DFT results

crystal & space group & case & theory & density of states within about 0.2 eV of the Fermi level [states/eV per atom] \\
\hline
tetragonal Nb₄Mn & I4/m & lattice parameters set to V₄Mn values & DFT-PBEsol & 0.610 \\
orthorhombic HgPb₃S₃Se & Pmmm & - & r²SCAN+rVV10 & 0.049 \\
trigonal CaYAu₂Sn₂ & P3̄m1 & lattice parameters set to CaYCu₂Sn₂ values & DFT-PBEsol & 0.442 \\
tetragonal PtZn₈ & I4/mmm & biaxial ε_∥ = +2%, (001) plane & MVS & 0.221 \\